First-principles data

Crystal	Space group	System	Theory	Remark	Result
tetragonal LaSc2In3	#123	-	PBEsol	-	unit cell dimension a 3.592 Å; unit cell dimension c 11.19 Å
cubic Cs2MgFeC6N6	#225	neutral nitrogen vacancy, 32-atom supercell, elemental reference states	WC	doubtful: it includes the strain energy of another functional's geometry	ΔEf 5.18 eV
Hf3SSe2Te3	R3	sheet, 1 layer	r2SCAN+D3(BJ)	-	formation energy -1.23 eV/atom
monoclinic ScHf5C6	#12	(010)-oriented surface, 4.9-Å-thick slab	EV93	-	calculated band-gap energy 0.00 eV
A15 Mo3Al	Pm-3n	Pb substituting for Mo, 1 in 24	HSE06	-	electronic density of states near the Fermi level (within about 0.4 eV) 0.407 states/eV per atom
BaMgIn3	-	(100) film, about 7 Å thick	optPBE-vdW	-	electronic density of states near the Fermi level (within about 0.2 eV) 0.831 states/eV per atom
triclinic MgMn2P2O8F2	#2	tin-for-phosphorus substitution, site fraction 1/4	PBEsol	-	calculated widest DOS gap near the Fermi level EF 0.561 eV; calculated energy of the lowest unoccupied state relative to the highest occupied state 0.561 eV
monoclinic Pb3S2I2	#12	(001)-oriented surface, 16.2-Å-thick slab	r2SCAN	-	valence band maximum below the vacuum level 5.71 eV
HfRuFeGa	F-43m	neutral Fe vacancy, 32-atom cell	PBEsol+DMFT	-	largest local d moment surviving at long times in the paramagnet 1.729 μB; instantaneous d-shell moment (maximum over sites) 2.228 μB
monoclinic LaPd6Cu6	#12	neutral nitrogen in an interstitial position, supercell size: 26 atoms	r2SCAN	-	max. displacement of host atoms 0.374 Å
hexagonal SrAl2As2	#194	neutral strontium self-interstitial, 40-atom supercell, elemental reference states	r2SCAN-L	doubtful: it includes the strain energy of another functional's geometry	ΔEf 0.78 eV
monoclinic InSbS	#12	2D sheet, 4L	HSE06+D3	-	energy of cleavage 0.23 J m-2
orthorhombic Zn3In2Ge3N8	#35	oxygen-for-nitrogen substitution (next to 1 In and 3 Zn), site fraction 1/16	r2SCAN	-	electronic density of states near the Fermi level (within about 0.4 eV) 0.080 states/eV per atom
tetragonal CaCoF4	#88	(001)-oriented surface, 5.5-Å-thick slab	PBEsol	-	surface energy γ 0.49 J m-2
Pt3In2	P63/mmc	Ge substituting for In (site 1 of 3), 1 in 16	r2SCAN	-	unit cell dimension a 5.610 Å; unit cell dimension c 13.76 Å; average distance from the dopant site to its 6 nearest neighbors 2.607 Å; lattice volume change on a per-atom basis -0.593 %
monoclinic Ta5Mo2	#12	(001)-oriented surface, 21.5-Å-thick slab	r2SCAN+SOC	-	electronic density of states near the Fermi level (within about 0.2 eV) 0.822 states/eV per atom
trigonal potassium chromium disulfide (KCrS2)	#164	(10-10)-oriented surface, 12.4-Å-thick slab	SCAN	-	CBM depth below vacuum 2.94 eV
trigonal plutonium trihydride (PuH3)	#164	hafnium-for-plutonium substitution, site fraction 1/12	SevenNet-0 (machine-learned potential)	-	substitution energy E_sub 1.72 eV
orthorhombic Sc5AsSe4	#71	-	HSE06	-	electronic density of states near the Fermi level (within about 0.2 eV) 0.417 states/eV per atom
Fr2KYBr6	Fm-3m	(110) surface, 16.5 Å film	HSE06	-	CBM depth below vacuum 1.97 eV
Fr2ScAgCl6	Fm-3m	-	HSE06	-	arithmetic mean of the Voigt and Reuss shear moduli 8.45 GPa; modulus of elasticity (Hill average) 22.80 GPa; C11 32.42 GPa; C12 21.38 GPa; C44 11.25 GPa; Voigt-Reuss-Hill Poisson ratio ν_VRH 0.348
Ni3Ge	I4/mmm	(100) surface, 5.4 Å film	rev-vdW-DF2	doubtful: it includes the strain energy of another functional's geometry	surface energy γ 2.06 J m-2
monoclinic Cs2I3Br	#8	-	PET-OMAD-S (machine-learned potential)	-	Debye temperature from elastic constants 72.75 K
monoclinic Pb4Sn3Se2Te5	#8	neutral tellurium vacancy (site 3 of 5), supercell size: 42 atoms	LDA	-	calculated energy of the lowest unoccupied state relative to the highest occupied state 0.000 eV